First-principles data

formula	system	functional	remark	shortest Sc_ads–Sc_surf distance [Å]	nearest-neighbour Sc_ads–Al_surf distance [Å]
atomic Sc adsorbed on Al/Sc-terminated Al3Sc(111) precovered with 12.1 N per nm²	slab area 1.16 × 10⁻¹⁴ cm² per cell	rev-vdW-DF2	the surface itself rearranges; the layer rearranges into a higher form than its reference, and a lower one may exist; the layer has a lower arrangement that the search missed; may include a further rebuilding of the surface	2.77	3.33